methylated amorphous SiO2 (a model of SiOCH), with 2.8 Si-CH3 and 1.4 OH per nm², reaction [C4H11O3Si]* + Ru(tmm)(CO)3 → [C4H11O3Si]Ru(tmm)(CO)2* + CO (Ru(tmm)(CO)3 = tricarbonyl(trimethylenemethane)ruthenium) at a full inhibitor layer of butyltrihydroxysilane (bound by Si(nBu)(OH)3 → SiC4H11O3* + H*; 2.8 per nm²), less one molecule per cell,, 1.45 nm² cell, gas at 10 Pa
functional: transition-state theory on optB88-vdW//r2SCAN+rVV10
remark: not checked against measurements; one patch of a glass that a learned potential made; the slab may have a lower form; with estimated vibrations
log10(k_des/s⁻¹) of the gaseous product at 250 °C: 12.5